First-principles data

When tetragonal NbPd (P4/mmm, no. 123) is calculated with DFT-LDA, the calculated bandgap is 0.00 eV.
We ran rSCAN on Hf2ZrSiC4 (P3m1) (P3m1 order with 30% unlike pairs) (remark: doubtful: it includes the strain energy of another functional's geometry) and found that its formation energy is -0.33 eV per atom.
When rhombohedral PbS5Sn4 (R-3m, no. 166) (-1.2% [0001] uniaxial strain) is calculated with GGA-PBEsol, the volume is 24.0 A^3/atom.
We ran HSE12s on triclinic K2SSb2Se3 (P1, no. 1) (at 8 GPa) and found that its calculated bandgap is 1.03 eV.
We ran PET-MAD-S 1.6 (machine-learned potential) on cubic AuNi3Se (Pm-3m, no. 221) and found that its elastic constant C11 is 281.5 GPa, its elastic constant C12 is 41.79 GPa and its elastic constant C44 is -18.86 GPa.
We ran LAK on cubic CrCu3 (Pm-3m, no. 221) (in the CrIr3 lattice) and found that its density of states within about 0.2 eV of the Fermi energy is 0.375 states/eV per atom, its average vF is 6.299 10⁵ m/s, its spin polarisation near the Fermi level is -21.08 % and its largest on-site spin moment is 3.832 Bohr magnetons.
We ran PBEsol+SOC on TlCoF6 (R-3) and found that its magnetic moment is 0.50 Bohr magnetons per atom.
We ran r²SCAN on monoclinic La8Pt2S3Se2Te (C2/m, no. 12) (-2.25% biaxial strain parallel to (100)) and found that its volume is 27.2 A^3/atom.
When triclinic Cd4Mg2SSe5 (P1, no. 1) is calculated with GGA-PBEsol, the hole effective mass mh* harmonically averaged over directions is 0.286 mₑ.
When tetragonal HgI (I4/mmm, no. 139) (-2% biaxial strain parallel to (001)) is calculated with G0W0+BSE, the n(589 nm) with excitonic effects is 3.298.
When tetragonal SnTe (I4/mmm, no. 139) is calculated with GGA-PBEsol, the formation energy is -0.22 eV per atom. Experimentally, SnTe (Fm-3m) has a formation enthalpy of -0.315 eV/atom (298 K).
We ran r2SCAN+D3(BJ) on monoclinic S3Se5Ti3Zr (Cm, no. 8) and found that its volume is 21.7 A^3/atom.
We ran rMS-RPBEl on omega-phase Ti (-0.5% [0001] uniaxial strain) (remark: doubtful: the average over energy may be far from the value at the Fermi level itself, and can even change the other way) and found that its density of states within about 0.2 eV of the Fermi energy is 0.862 states/eV per atom.
When cubic Ba2MnO6U (Fm-3m, no. 225) is calculated with SOGGA11, the volume is 15.7 A^3/atom.
When Ba2NiPtO6 (P3m1) is calculated with WC (remark: doubtful), the hole effective mass mh* harmonically averaged over directions is 4.606 mₑ.
We ran r²SCAN on trigonal Co4Fe2MnPt2 (P3m1, no. 156) and found that its magnetic moment is 1.89 Bohr magnetons per atom.
We ran BEEF-vdW on orthorhombic Cu2GaY2 (Cmmm, no. 65) and found that its calculated bandgap is 0.00 eV.
We ran MACE-MPA-0 (machine-learned potential) on cubic AlIr2Zn (Pm-3m, no. 221) and found that its bulk elastic modulus is 231 GPa.
We ran GGA-PBEsol on tetragonal CoNi3Pt2Si6 (P4mm, no. 99) (-1% [110] uniaxial strain) and found that its reflectivity at 589 nm is 50.57 %, its refractive index n (λ = 589 nm) is 3.518, its extinction coefficient κ (λ = 589 nm) is 2.838, its refractive index n (λ = 193 nm) is 1.885 and its extinction coefficient κ (λ = 193 nm) is 2.529.
We ran DFT-LDA on BiSeBr (P21/m) and found that its median energy of optical transitions is 3.563 eV.
When tetragonal Ga5Mn2 (P4/mbm, no. 127) (+3.6% biaxial strain parallel to (110)) is calculated with GGA-PBEsol (remark: doubtful), the strain energy per atom is 27.34 meV per atom.
We ran optB88-vdW on Ba3Pd2P4 (C2/m) (remark: doubtful) and found that its density of states within about 0.2 eV of the Fermi energy is 0.251 states/eV per atom.
When orthorhombic Al5Cu6W (Cmmm, no. 65) is calculated with HSE, the volume is 13.5 A^3/atom.
When MnCu5P (P4/mmm) is calculated with MACE-MPA-0 (machine-learned potential), the formation energy is 0.05 eV per atom.
We ran PET-MAD-S 1.6 (machine-learned potential) on trigonal CdMg7S6Se2 (P3m1, no. 156) and found that its formation energy is -1.51 eV per atom.
When rhombohedral Ga5In2Sb7 (R3m, no. 160) is calculated with HSE, the calculated Eg (direct) is 0.280 eV.
When orthorhombic Al3As2GaP2 (Cmm2, no. 35) is calculated with MS1, the volume is 21.9 A^3/atom.
We ran r2SCAN+rVV10 on orthorhombic AsBaClPb (Pmm2, no. 25) and found that its formation energy is -1.26 eV per atom.
When monoclinic AgNiO2 (C2/c, no. 15) is calculated with GGA-PBEsol, the magnetic moment is 0.20 Bohr magnetons per atom.
When monoclinic AlCuTi2 (P21/m, no. 11) is calculated with r²SCAN, the minimum distance from Cu to its nearest neighbors is 2.505 Å and the longest Cu–neighbour distance in the first coordination sphere is 3.026 Å.
When monoclinic Al3GaInSb5 (Cm, no. 8) (-0.8% biaxial strain parallel to (001)) is calculated with r²SCAN, the longest In–neighbour distance in the first coordination sphere is 2.817 Å and the lattice strain Δd/d0 of the (001) planes is 0.701 %.
When trigonal CCoGaMo (P-3m1, no. 164) is calculated with PET-OMat-S (machine-learned potential) (remark: without LO-TO splitting), the highest phonon wavenumber at q = 0 (without LO–TO splitting) is 628 1/cm.